Relaxed structures from a DFT study of CHCN adsorbed on Al-terminated NiAl(100)

They can include metastable forms and reference structures, such as a clean host or a free molecule. Learned potentials proposed many of the starting structures, and made any amorphous part.

A slab (Al48C2HNNi36), relaxed in rev-vdW-DF2 with the first 48 atoms held:
88
Lattice="10.3862 0 0 -3.9947 9.5872 0 0 0 25" pbc="T T F"
Al 1.997 0.4 6
Al 5.992 1.198 6
Al -0.399 1.997 6
Al 3.595 2.796 6
Al 7.59 3.595 6
Al 1.198 4.394 6
Al 5.193 5.193 6
Al -1.198 5.992 6
Al 2.796 6.791 6
Al 6.791 7.59 6
Al 0.399 8.389 6
Al 4.394 9.188 6
Ni 0 0 7.44
Ni 3.995 0.799 7.44
Ni 7.989 1.598 7.44
Ni 1.598 2.397 7.44
Ni 5.593 3.196 7.44
Ni -0.799 3.995 7.44
Ni 3.196 4.794 7.44
Ni 7.19 5.593 7.44
Ni 0.799 6.392 7.44
Ni 4.794 7.19 7.44
Ni -1.598 7.989 7.44
Ni 2.397 8.788 7.44
Al 1.997 0.4 8.881
Al 5.992 1.198 8.881
Al -0.399 1.997 8.881
Al 3.595 2.796 8.881
Al 7.59 3.595 8.881
Al 1.198 4.394 8.881
Al 5.193 5.193 8.881
Al -1.198 5.992 8.881
Al 2.796 6.791 8.881
Al 6.791 7.59 8.881
Al 0.399 8.389 8.881
Al 4.394 9.188 8.881
Ni 0 0 10.321
Ni 3.995 0.799 10.321
Ni 7.989 1.598 10.321
Ni 1.598 2.397 10.321
Ni 5.593 3.196 10.321
Ni -0.799 3.995 10.321
Ni 3.196 4.794 10.321
Ni 7.19 5.593 10.321
Ni 0.799 6.392 10.321
Ni 4.794 7.19 10.321
Ni -1.598 7.989 10.321
Ni 2.397 8.788 10.321
Al 3.611 2.792 11.748
Al 7.592 3.607 11.746
Al 2.013 0.37 11.774
Al 5.999 1.194 11.773
Al -0.398 1.992 11.764
Al 1.2 4.389 11.771
Al 5.149 5.198 11.756
Al -1.199 6.018 11.779
Al 2.77 6.774 11.786
Al 6.79 7.633 11.776
Al 0.409 8.35 11.793
Al 4.418 9.209 11.777
Ni 1.63 2.356 13.167
Ni 5.639 3.227 13.187
Ni -0.806 4.005 13.175
Ni 7.118 5.641 13.151
Ni 4.764 7.203 13.212
Ni 2.451 8.797 13.222
Ni 4.018 0.731 13.281
Ni 7.988 1.653 13.284
Ni 3.113 4.762 13.339
Ni 0.062 0.093 13.364
Ni 0.774 6.266 13.38
Ni -1.587 7.982 13.357
Al 3.677 2.769 14.506
Al 6.008 1.212 14.619
Al -0.447 2.087 14.634
Al 7.561 3.681 14.607
Al 5.17 5.203 14.592
Al -1.292 5.946 14.63
Al 2.803 6.8 14.629
Al 6.743 7.591 14.598
Al 0.477 8.329 14.611
Al 4.419 9.207 14.613
Al 2.072 0.381 14.696
Al 1.155 4.261 14.735
C 0.465 3.041 16.307
N 2.041 1.063 16.525
C 1.292 1.998 16.616
H -0.213 3.441 17.068

A slab (Al48C2HNNi36), relaxed in rev-vdW-DF2 with the first 48 atoms held:
88
Lattice="10.3862 0 0 -3.9947 9.5872 0 0 0 25" pbc="T T F"
Al 1.997 0.4 6
Al 5.992 1.198 6
Al -0.399 1.997 6
Al 3.595 2.796 6
Al 7.59 3.595 6
Al 1.198 4.394 6
Al 5.193 5.193 6
Al -1.198 5.992 6
Al 2.796 6.791 6
Al 6.791 7.59 6
Al 0.399 8.389 6
Al 4.394 9.188 6
Ni 0 0 7.44
Ni 3.995 0.799 7.44
Ni 7.989 1.598 7.44
Ni 1.598 2.397 7.44
Ni 5.593 3.196 7.44
Ni -0.799 3.995 7.44
Ni 3.196 4.794 7.44
Ni 7.19 5.593 7.44
Ni 0.799 6.392 7.44
Ni 4.794 7.19 7.44
Ni -1.598 7.989 7.44
Ni 2.397 8.788 7.44
Al 1.997 0.4 8.881
Al 5.992 1.198 8.881
Al -0.399 1.997 8.881
Al 3.595 2.796 8.881
Al 7.59 3.595 8.881
Al 1.198 4.394 8.881
Al 5.193 5.193 8.881
Al -1.198 5.992 8.881
Al 2.796 6.791 8.881
Al 6.791 7.59 8.881
Al 0.399 8.389 8.881
Al 4.394 9.188 8.881
Ni 0 0 10.321
Ni 3.995 0.799 10.321
Ni 7.989 1.598 10.321
Ni 1.598 2.397 10.321
Ni 5.593 3.196 10.321
Ni -0.799 3.995 10.321
Ni 3.196 4.794 10.321
Ni 7.19 5.593 10.321
Ni 0.799 6.392 10.321
Ni 4.794 7.19 10.321
Ni -1.598 7.989 10.321
Ni 2.397 8.788 10.321
Al 2.034 0.419 11.782
Al 5.99 1.177 11.755
Al -0.365 1.995 11.771
Al 3.578 2.791 11.763
Al 7.609 3.605 11.755
Al 1.167 4.396 11.77
Al 5.191 5.212 11.763
Al -1.236 5.974 11.781
Al 2.783 6.819 11.769
Al 6.787 7.549 11.782
Al 0.402 8.431 11.781
Al 4.409 9.158 11.771
Ni 5.598 3.193 13.109
Ni 8.016 1.581 13.158
Ni 3.16 4.818 13.152
Ni 0.724 6.442 13.181
Ni -1.594 7.987 13.229
Ni -3.925 9.54 13.175
Ni 1.601 2.434 13.328
Ni -0.789 3.961 13.317
Ni 4.76 7.174 13.328
Ni 2.433 8.791 13.317
Ni 4.061 0.915 13.402
Ni 7.11 5.488 13.401
Al 2.017 0.395 14.614
Al 6.103 1.211 14.611
Al -0.384 1.919 14.617
Al 3.579 2.914 14.645
Al 7.62 3.488 14.612
Al 1.185 4.474 14.621
Al 5.079 5.163 14.645
Al -1.226 5.992 14.615
Al 2.717 6.772 14.621
Al 6.802 7.573 14.613
Al 0.389 8.414 14.615
Al 4.473 9.205 14.618
N 6.594 2.526 16.121
C 4.516 3.917 16.32
C 5.619 3.179 16.495
H 3.91 4.316 17.134

A slab (Al48C2HNNi36), relaxed in rev-vdW-DF2 with the first 48 atoms held:
88
Lattice="10.3862 0 0 -3.9947 9.5872 0 0 0 25" pbc="T T F"
Al 1.997 0.4 6
Al 5.992 1.198 6
Al -0.399 1.997 6
Al 3.595 2.796 6
Al 7.59 3.595 6
Al 1.198 4.394 6
Al 5.193 5.193 6
Al -1.198 5.992 6
Al 2.796 6.791 6
Al 6.791 7.59 6
Al 0.399 8.389 6
Al 4.394 9.188 6
Ni 0 0 7.44
Ni 3.995 0.799 7.44
Ni 7.989 1.598 7.44
Ni 1.598 2.397 7.44
Ni 5.593 3.196 7.44
Ni -0.799 3.995 7.44
Ni 3.196 4.794 7.44
Ni 7.19 5.593 7.44
Ni 0.799 6.392 7.44
Ni 4.794 7.19 7.44
Ni -1.598 7.989 7.44
Ni 2.397 8.788 7.44
Al 1.997 0.4 8.881
Al 5.992 1.198 8.881
Al -0.399 1.997 8.881
Al 3.595 2.796 8.881
Al 7.59 3.595 8.881
Al 1.198 4.394 8.881
Al 5.193 5.193 8.881
Al -1.198 5.992 8.881
Al 2.796 6.791 8.881
Al 6.791 7.59 8.881
Al 0.399 8.389 8.881
Al 4.394 9.188 8.881
Ni 0 0 10.321
Ni 3.995 0.799 10.321
Ni 7.989 1.598 10.321
Ni 1.598 2.397 10.321
Ni 5.593 3.196 10.321
Ni -0.799 3.995 10.321
Ni 3.196 4.794 10.321
Ni 7.19 5.593 10.321
Ni 0.799 6.392 10.321
Ni 4.794 7.19 10.321
Ni -1.598 7.989 10.321
Ni 2.397 8.788 10.321
Al 1.97 0.416 11.743
Al 6.018 1.181 11.745
Al 3.569 2.813 11.744
Al 0.425 8.37 11.743
Al -0.416 2.013 11.807
Al 7.605 3.577 11.768
Al 1.181 4.403 11.808
Al 5.17 5.2 11.767
Al -1.173 5.983 11.759
Al 2.817 6.782 11.807
Al 6.773 7.61 11.759
Al 4.409 9.175 11.808
Ni 3.991 0.794 13.088
Ni 5.571 3.164 13.142
Ni 7.193 5.598 13.107
Ni 1.606 2.393 13.241
Ni -1.581 8.016 13.153
Ni 2.39 8.794 13.241
Ni 0.021 0.029 13.321
Ni 7.965 1.581 13.33
Ni 3.189 4.765 13.329
Ni 0.817 6.422 13.321
Ni -0.895 4.051 13.425
Ni 4.882 7.124 13.424
Al 2.071 0.409 14.601
Al 5.915 1.19 14.601
Al -0.391 2.013 14.645
Al 3.617 2.723 14.601
Al 7.474 3.579 14.637
Al 1.188 4.38 14.643
Al 5.222 5.08 14.635
Al -1.21 6.102 14.606
Al 2.807 6.805 14.645
Al 6.896 7.622 14.605
Al 0.379 8.46 14.601
Al 4.385 9.173 14.643
N -2.528 6.599 16.122
C 6.469 4.516 16.313
C 7.205 5.619 16.484
H 6.066 3.912 17.127
